Compound & Symmetry & Functional & Refractive indices for light polarised (across c) & Refractive indices for light polarised (along c) \\
\hline
LiBrO$_{4}$·3H$_{2}$O & P6$_{3}$mc & r2SCAN meta-GGA & 1.585 & 1.532 \\